Computed values

Formula & Symmetry & Method & Remark & Largest absolute integrated magnetization in any Sm atomic sphere [μB] & Largest absolute integrated magnetization in any Pr atomic sphere [μB] \\
\hline
PrSmBr$_5$ & P2$_1$/m & hybrid DFT (HSE06) & 4f moments left out & 0.17 & 0.16 \\